According to r2SCAN, interstitial Si at the Si core of the basal 30° Shockley partial in SiC (space group P63mc) (4H polytype, Burgers vector 1/3⟨1-100⟩, line along ⟨11-20⟩, glide plane (0001), core structure: glide set, with its core atoms paired along the line, one defect per 12.3 Å of line) (remark: not checked against measurements) has a Fermi level above the bulk VBM at which the defect at the core changes between charge states +2 and +1 of 1.06 eV, a Fermi level above the bulk VBM at which the defect at the core changes between charge states +1 and 0 of 1.23 eV, a Fermi level above the bulk VBM at which the defect in the bulk changes between charge states +3 and +2 of 0.53 eV and a Fermi level above the bulk VBM at which the defect in the bulk changes between charge states +2 and 0 of 1.80 eV.